Calculated properties

TASK gives a (11-20)-oriented surface of RbScS2 (No. 166) (7.6 Å thick film) a theoretical bandgap of 3.17 eV.
LDA gives a (110)-oriented surface of In2Te (No. 12) (8.2 Å thick film) (remark: doubtful: it includes the strain energy of another functional's geometry) a surface formation energy of 0.32 J m-2.